{"compound": "alpha-Al2O3", "space_group": "R-3c", "system": "Ge on Al's site next to a vacancy of Al, charge -2", "method": "r²SCAN", "Bader atomic charge at a single Al site (distance to defect centre: 5.5 Å) [e]": 2.53, "Bader atomic charge at a single Al site (distance to defect centre: 5.9 Å) [e]": 2.52}